PdAl2 (Fm-3m, No. 225) / LAK (remark: not checked against measurements) / ρ₀ × λ, isotropic constant electron mean free path 7.85 ×10⁻¹⁶ Ω m²
Sc3PbC (Pm-3m, No. 221), crystal structure from r2SCAN / LAK / ρ₀ × λ, isotropic constant electron mean free path 19.9 ×10⁻¹⁶ Ω m²